Simulation summary

thermal ALD Rh on Rh(111), pulse sequence Rh(CH2CHCH2)(CO)2 → O2 → H2, doses: 10 Pa for 2 s then 100 Pa for 10 s then 100 Pa for 10 s, with 5 s purges
functional: a mean-field microkinetic model on optB88-vdW//rev-vdW-DF2 (worse than guessing on published processes)
remark: this model missed its lab check; depends on steps whose barriers are unknown; the model has no sink for the precursor's carbon, so any that stays limits growth; unlimited, CVD-like growth from an endless supply of gas, with solid C favoured
net Rh GPC at 300 °C: 73 atoms/nm²
net Rh GPC at 400 °C: 3100 atoms/nm²